First-principles data

crystal & symmetry & case & functional & remark & result & experiment \\
\hline
LaMnZn2 & P4/mmm & -3% uniaxial strain along [100] & SCAN & - & N(E) within ~0.2 eV of E_F 0.683 states/eV per atom; spin polarization near E_F -8.34 %; max. atomic spin moment m_s 3.862 Bohr magnetons & - \\
IrMo₄Pt₃ & #25 & - & GGA-PBE & - & N(E) within ~0.2 eV of E_F 0.585 states/eV per atom & - \\
Mo2FeB2 & P4/mbm & - & PBEsol+SOC & - & N(E) within ~0.2 eV of E_F 0.541 states/eV per atom; max. atomic spin moment m_s 1.602 Bohr magnetons & - \\
Al₂Cu₂Pt & #160 & - & AM05 & - & N(E) within ~0.2 eV of E_F 0.404 states/eV per atom & - \\
CsCl-type CoSi & #221 & - & r²SCAN & - & N(E) within ~0.2 eV of E_F 0.283 states/eV per atom; average Fermi velocity 4.441 10⁵ m/s; spin polarization near E_F -33.16 %; max. atomic spin moment m_s 1.001 Bohr magnetons & - \\
InLuPd & #189 & ε_biax = -1% in the (0001) plane & GGA-PBE & - & N(E) within ~0.2 eV of E_F 0.622 states/eV per atom & - \\
CGe₃ & #115 & - & RPBE & - & N(E) within ~0.2 eV of E_F 0.106 states/eV per atom & - \\
CHfNZr & #160 & ε_biax = -2.25% in the (0001) plane & GGA-PBEsol & - & N(E) within ~0.2 eV of E_F 0.241 states/eV per atom; average Fermi velocity 8.362 10⁵ m/s; energy difference ΔE with respect to the unstrained lattice 21.36 meV/atom; average in-plane stress (tensile positive) -13.03 GPa & - \\
L12 Rh₃Ta & - & - & GGA-PBE & - & N(E) within ~0.2 eV of E_F 0.571 states/eV per atom; average Fermi velocity 5.029 10⁵ m/s & - \\
O₄TaTi & #65 & - & GGA-PBEsol & - & N(E) within ~0.2 eV of E_F 0.536 states/eV per atom; spin polarization near E_F 38.63 %; max. atomic spin moment m_s 0.310 Bohr magnetons & - \\
Ta2VMn & P2/m & - & SCAN & - & N(E) within ~0.2 eV of E_F 0.928 states/eV per atom; average Fermi velocity 3.925 10⁵ m/s & - \\
IrNbPtTa₅ & #25 & - & LAK & - & N(E) within ~0.2 eV of E_F 0.689 states/eV per atom & - \\
CGePbSn & #25 & - & DFT-LDA & - & N(E) within ~0.2 eV of E_F 0.268 states/eV per atom; average Fermi velocity 6.414 10⁵ m/s & - \\
GaS₂Se₂Ta & #10 & - & DFT-LDA & - & N(E) within ~0.2 eV of E_F 0.217 states/eV per atom & - \\
AlInN₂Ti₄ & #187 & - & DFT-LDA & - & N(E) within ~0.2 eV of E_F 0.482 states/eV per atom & - \\
MnNNb & #109 & ε_biax = -1% in the (001) plane & GGA-PBEsol & - & N(E) within ~0.2 eV of E_F 0.565 states/eV per atom; max. atomic spin moment m_s 2.023 Bohr magnetons; energy difference ΔE with respect to the unstrained lattice 3.472 meV/atom; average in-plane stress (tensile positive) -4.872 GPa & - \\
C₂TaV & #166 & +0.75% strain applied along the [0001] axis & GGA-PBEsol & - & N(E) within ~0.2 eV of E_F 0.399 states/eV per atom; average Fermi velocity 4.991 10⁵ m/s; energy difference ΔE with respect to the unstrained lattice 0.709 meV/atom; σ (uniaxial, tension positive) 3.648 GPa & - \\
Co₂MnNi₂ & #166 & - & GGA-PBEsol & - & N(E) within ~0.2 eV of E_F 1.629 states/eV per atom; spin polarization near E_F -24.77 %; max. atomic spin moment m_s 0.854 Bohr magnetons & - \\
rutile O₂V & #136 & - & GGA-PBE & doubtful & N(E) within ~0.2 eV of E_F 0.875 states/eV per atom & - \\
CdH₂Li & #123 & under 10 GPa & DFT-LDA & - & N(E) within ~0.2 eV of E_F 0.145 states/eV per atom; average Fermi velocity 10.09 10⁵ m/s & - \\
Cu₃Zn₇ & #5 & in the unit cell of Au₇Cu₃ & revPBE & - & N(E) within ~0.2 eV of E_F 0.317 states/eV per atom & - \\
GaSbSe₂Te & #8 & +3.6% strain applied along the [001] axis & DFT-LDA & - & N(E) within ~0.2 eV of E_F 0.179 states/eV per atom & - \\
CdI2-type Cl₂Fe & - & C2/m before relaxation & LDA (VWN) & - & N(E) within ~0.2 eV of E_F 0.834 states/eV per atom; average Fermi velocity 1.368 10⁵ m/s; spin polarization near E_F -100 %; max. atomic spin moment m_s 3.492 Bohr magnetons & Cl2Fe (rhombohedral, R-3m): ordered moment = 4.5 μB (for Fe, neutron diffraction) \\
Hf2ZrN2 & R-3m & -1.2% biaxial strain in the (10-10) plane & GGA-PBEsol & - & N(E) within ~0.2 eV of E_F 0.375 states/eV per atom & - \\
B₂Hf₂Ir₃Pt₃ & #99 & - & r²SCAN & - & N(E) within ~0.2 eV of E_F 0.358 states/eV per atom & - \\
NbO₆Sr₂Ti & #123 & ε_biax = +3% in the (100) plane & rev-vdW-DF2 & - & N(E) within ~0.2 eV of E_F 0.213 states/eV per atom; energy difference ΔE with respect to the unstrained lattice 25.58 meV/atom; average in-plane stress (tensile positive) 9.941 GPa & - \\
NbTiV2Si4 & Pmmm & +2% biaxial strain in the (010) plane & GGA-PBE & - & N(E) within ~0.2 eV of E_F 0.738 states/eV per atom & - \\
NaTiS2 & R-3m & - & GGA-PBEsol & - & N(E) within ~0.2 eV of E_F 0.597 states/eV per atom; average Fermi velocity 3.203 10⁵ m/s & - \\
HfO₆TiV & #156 & under 15 GPa & DFT-LDA & - & N(E) within ~0.2 eV of E_F 0.275 states/eV per atom; spin polarization near E_F 99.98 %; max. atomic spin moment m_s 0.974 Bohr magnetons & - \\
C₄Nb₃Ta & #47 & +1.5% strain applied along the [001] axis & GGA-PBE & - & N(E) within ~0.2 eV of E_F 0.349 states/eV per atom & - \\
MnFePt2Ni4 & C2/m & +2.25% uniaxial strain along [001] & GGA-PBE & - & N(E) within ~0.2 eV of E_F 0.709 states/eV per atom; spin polarization near E_F -42.41 %; max. atomic spin moment m_s 3.425 Bohr magnetons; energy difference ΔE with respect to the unstrained lattice 4.582 meV/atom; σ (uniaxial, tension positive) 5.198 GPa & - \\
Ru₃Ta & #221 & +1% strain applied along the [110] axis & LAK & - & N(E) within ~0.2 eV of E_F 1.109 states/eV per atom; average Fermi velocity 4.790 10⁵ m/s & - \\